When MoCl$_5$(g) + 5/2 H$_2$O(g) → Mo(s) + 5/4 O$_2$(g) + 5 HCl(g) is calculated with r2SCAN+rVV10//rev-vdW-DF2 (remark: this method missed its lab check, putting depositions too far uphill), the electronic reaction energy ΔE$_r$ is 6.98 eV, the Gibbs free energy of reaction at 200 °C and 1 bar partial pressure of each gas is 4.89 eV, the Gibbs free energy of reaction at 300 °C and 1 bar partial pressure of each gas is 4.55 eV and the Gibbs free energy of reaction at 400 °C and 1 bar partial pressure of each gas is 4.20 eV. When the reaction Ir(CH2CHCHCH2)Cp(g) + 47/2 H2O2(g) → Ir(s) + 9 CO2(g) + 29 H2O(g) is calculated with rev-vdW-DF2 (remark: this method missed its lab check, putting depositions too far uphill), the electronic reaction energy ΔE$_r$ is -74.41 eV, the Gibbs free energy of reaction at 200 °C and 1 bar partial pressure of each gas is -83.49 eV, the Gibbs free energy of reaction at 300 °C and 1 bar partial pressure of each gas is -85.30 eV and the Gibbs free energy of reaction at 400 °C and 1 bar partial pressure of each gas is -87.05 eV. We ran rev-vdW-DF2 on the reaction TaI5(g) + 13/8 Si2Cl6(g) + 39/8 H2(g) → TaSi2(s) + 5/4 SiI4(g) + 39/4 HCl(g) (remark: this method missed its lab check, putting depositions too far uphill) and found that its electronic reaction energy ΔE$_r$ is 5.96 eV, its Gibbs free energy of reaction at 200 °C and 1 bar partial pressure of each gas is 3.44 eV, its Gibbs free energy of reaction at 300 °C and 1 bar partial pressure of each gas is 2.93 eV and its Gibbs free energy of reaction at 400 °C and 1 bar partial pressure of each gas is 2.42 eV. We ran rev-vdW-DF2 on the reaction 2 Ni(EtCp)2(g) + SiCl4(g) + 4 H2(g) → Ni2Si(s) + 4 EtCpH(g) + 4 HCl(g) (EtCpH: 1-ethylcyclopentadiene) (remark: this method missed its lab check, putting depositions too far uphill) and found that its electronic reaction energy ΔE$_r$ is -0.49 eV, its Gibbs free energy of reaction at 200 °C and 1 bar partial pressure of each gas is -1.27 eV, its Gibbs free energy of reaction at 300 °C and 1 bar partial pressure of each gas is -1.48 eV and its Gibbs free energy of reaction at 400 °C and 1 bar partial pressure of each gas is -1.70 eV. When the reaction NiCp(NO)(g) + SiH2Cl2(g) → NiSi(s) + 2/3 CpH(g) + 1/3 C2H2(g) + CO(g) + 1/6 H2(g) + 1/2 N2(g) + 2 HCl(g) is calculated with rev-vdW-DF2 (remark: this method missed its lab check, putting depositions too far uphill), the electronic reaction energy ΔE$_r$ is 0.29 eV, the Gibbs free energy of reaction at 200 °C and 1 bar partial pressure of each gas is -1.70 eV, the Gibbs free energy of reaction at 300 °C and 1 bar partial pressure of each gas is -2.07 eV and the Gibbs free energy of reaction at 400 °C and 1 bar partial pressure of each gas is -2.45 eV. We ran optB88-vdW//rev-vdW-DF2 on the balanced reaction RuO$_4$(g) + 8 HCOOH(g) ⟶ Ru(s) + 4 H$_2$O(g) + 4 H$_2$(g) + 8 CO$_2$(g) (remark: this method missed its lab check, putting depositions too far uphill) and found that its electronic reaction energy ΔE$_r$ is -6.36 eV, its Gibbs free energy of reaction at 200 °C and 1 bar partial pressure of each gas is -11.10 eV, its Gibbs free energy of reaction at 300 °C and 1 bar partial pressure of each gas is -11.93 eV and its Gibbs free energy of reaction at 400 °C and 1 bar partial pressure of each gas is -12.76 eV. We ran optB88-vdW//rev-vdW-DF2 on the reaction 57/4 Mo3Si(s) + MoH2Cp2(g) → 19/4 Mo5Si3(s) + 10 Mo2C(s) + 6 H2(g) (remark: this method missed its lab check, putting depositions too far uphill) and found that its electronic reaction energy ΔE$_r$ is -3.90 eV, its Gibbs free energy of reaction at 200 °C and 1 bar partial pressure of each gas is -8.15 eV, its Gibbs free energy of reaction at 300 °C and 1 bar partial pressure of each gas is -8.76 eV and its Gibbs free energy of reaction at 400 °C and 1 bar partial pressure of each gas is -9.39 eV. We ran rev-vdW-DF2 on the reaction Mo((CH3)3CN)2(N(CH3)2)2(g) + 2 SiH4(g) → MoSi2(s) + 2 CH3C(CH2)CH3(g) + 2 CH3NCH2(g) + 6 H2(g) + N2(g) (remark: this method missed its lab check, putting depositions too far uphill) and found that its electronic reaction energy ΔE$_r$ is 2.15 eV, its Gibbs free energy of reaction at 200 °C and 1 bar partial pressure of each gas is -3.83 eV, its Gibbs free energy of reaction at 300 °C and 1 bar partial pressure of each gas is -4.90 eV and its Gibbs free energy of reaction at 400 °C and 1 bar partial pressure of each gas is -5.98 eV.